Simulation summary

When Fe4CoPd2Ni in P4/mmm is calculated with MACE-MPA-0 (machine-learned potential), the volume is 12.8 Å³/atom.